First-principles data

PET-OMat-S (machine-learned potential) run on InSbSe2 (R-3m, no. 166) (remark: without LO-TO splitting) finished: top zone-centre optical mode = 144 cm^-1
DFT-PBEsol run on MgB2GeO6 (R-3) (remark: without LO-TO splitting) finished: top zone-centre optical mode = 1232 cm^-1